Simulation summary

KZrSe2F in No. 11 | r²SCAN | cell length a 7.651 Å | lattice parameter b 3.886 Å | lattice constant c 9.021 Å | ρ 4.007 g cm⁻³ | mean nearest-neighbour (NN) spacing 2.397 Å | interaxial angle β in the conventional cell 108.3 °